Zr2SrBaO6 (P4/mmm) by PBEsol -> formation energy -3.39 eV per atom